First-principles data

## MgRu$_4$Ga$_3$ (R$\bar{3}$m, #166)
PET-OMat-S (machine-learned potential) results
C$_{44}$: 56.19 GPa
Poisson's ratio (Hill): 0.318
longitudinal sound velocity v$_l$ (polycrystalline): 5.299 km/s
polycrystalline shear wave velocity: 2.735 km/s
Debye temperature from elastic wave velocities: 376.2 K

## Co$_4$MgIn$_3$ (P4/mmm, #123)
PET-OMat-S (machine-learned potential) results
C$_{44}$: 78.64 GPa
Poisson's ratio (Hill): 0.285
longitudinal sound velocity v$_l$ (polycrystalline): 4.739 km/s
polycrystalline shear wave velocity: 2.598 km/s
Debye temperature from elastic wave velocities: 350.4 K

## ordered Hf$_{0.75}$Ti$_{0.25}$O$_2$ (I$\bar{4}$2m, #121)
SevenNet-l3i5+D3(BJ) (machine-learned potential) results
V/N: 10.8 A^3/atom

## AgC$_2$N$_3$ (Pnma, #62), 2 GPa
DFT-r2SCAN results
remark: doubtful
electron effective mass m*: 0.71 m₀

## K$_2$InGaTe$_4$ (I$\bar{4}$, #82), I$\bar{4}$ configuration, 33% heteroatomic pairs
DFT-PBEsol results
V/N: 37.4 A^3/atom

## MgTi$_2$Pt$_9$ (P4/mmm, #123)
SOGGA results
near-Fermi-level density of states (DOS, window half-width ≈ 0.4 eV): 0.482 states/eV per atom

## MgPd$_2$Ga (Fm$\bar{3}$m, #225)
DFT-PBEsol results
near-Fermi-level density of states (DOS, window half-width ≈ 0.2 eV): 0.393 states/eV per atom
average Fermi velocity: 8.664 10⁵ m/s
Voigt–Reuss–Hill shear modulus: 30.03 GPa
polycrystalline Young's modulus (Hill): 83.98 GPa
C$_{11}$: 146.1 GPa
C$_{12}$: 133.0 GPa

## Fe$_7$Ir (I4/mmm, #139)
SevenNet-0 (machine-learned potential) results
formation energy per atom: -0.08 eV atom⁻¹

## Ta$_2$Si (I4/mcm, #140)
MACE-MPA-0 (machine-learned potential) results
formation energy per atom: -0.57 eV atom⁻¹
experiment: formation enthalpy -29.3 kcal/mol (298 K)

## orthorhombic Mo$_2$C, +1% (100) biaxial strain
DFT-r2SCAN results
near-Fermi-level density of states (DOS, window half-width ≈ 0.4 eV): 0.538 states/eV per atom
strain energy E$_s$: 3.386 meV atom⁻¹
average in-plane stress (tensile positive): 4.550 GPa

## Cd$_6$TeS$_5$ (P31m, #157)
DFT-r2SCAN results
lowest ω$_{opt}$(Γ) (< 0 if imaginary): 38.83 1/cm

## Pb2SeS (P4/mmm), +4.5% shear strain between [001] and [110]
AM05 results
strain energy E$_s$: 3.216 meV atom⁻¹
τ$_{shear}$: 0.837 GPa

## Pb4SSe2Te (Imma), Imma order with 62% unlike pairs
LAK results
remark: doubtful: it includes the strain energy of another functional's geometry
relative energy vs. P2/m ordering: 13.03 meV atom⁻¹

## RbTlAg$_2$Te$_2$ (Pnnm, #58), P2/m configuration, 75% heteroatomic pairs
DFT-r2SCAN results
remark: doubtful: a label or description may not fit the structure that was computed
energy difference ΔE with respect to the P$\bar{3}$m1 arrangement having 25% dissimilar-atom pairs: 11.45 meV atom⁻¹

## LuF$_3$ (Pm$\bar{3}$m, #221)
DFT-PBEsol results
computed VBM–CBM gap: 6.09 eV

## In$_4$AlP$_2$As$_3$ (R3m, #160)
DFT-r2SCAN results
reciprocal of the direction-averaged inverse hole effective mass: 0.130 m₀

## NaMoGa$_2$F$_6$ (Fm$\bar{3}$m, #225)
DFT-HSE06 results
V/N: 15.6 A^3/atom

## Ni3AuC (Pm-3m), on the lattice of Ni3AuO
DFT-r2SCAN results
near-Fermi-level density of states (DOS, window half-width ≈ 0.2 eV): 0.652 states/eV per atom
spin polarisation in the vicinity of the Fermi level: 15.32 %
Voigt–Reuss–Hill shear modulus: 67.11 GPa
polycrystalline Young's modulus (Hill): 181.4 GPa
C$_{11}$: 326.8 GPa
C$_{12}$: 142.5 GPa

## Mg$_2$BeZn$_2$Te$_5$ (I$\bar{4}$m2, #119), -2.4% uniaxial deformation along [110], cell otherwise fixed
DFT-HSE06 results
computed lowest direct bandgap: 2.788 eV
strain energy E$_s$: 3.575 meV atom⁻¹
uniaxial stress (+ tensile, − compressive): -1.570 GPa

## In2GaAl2As5 (I-4m2), on the lattice of In2GaAl2Sb5
B3LYP results
computed VBM–CBM gap: 0.37 eV

## wurtzite AlN (P63mc), +2.25% shear strain between [11-20] and [1-100]
DFT-HSE06 results
electron effective mass m*: 0.30 m₀

## Ni5Cu (P-6m2)
MEAM (force field) results
V/N: 11.1 A^3/atom

## Cd2ZnTe3 (P3m1)
revPBE0 results
computed VBM–CBM gap: 2.42 eV

## Y$_2$Pt$_2$O$_5$ (P4$_2$/m, #84)
DFT-r2SCAN results
Voigt–Reuss–Hill shear modulus: 50.96 GPa
polycrystalline Young's modulus (Hill): 138.4 GPa
C$_{11}$: 229.1 GPa
C$_{12}$: 109.0 GPa
C$_{13}$: 119.4 GPa